Simulation summary

Hg3S2Se (space group P-4m2, no. 115), P-4m2-ordered, unlike-pair fraction 44% | GGA-PBEsol | configurational energy relative to the ordered P-4m2 structure containing 22% unlike pairs: 0.675 meV/atom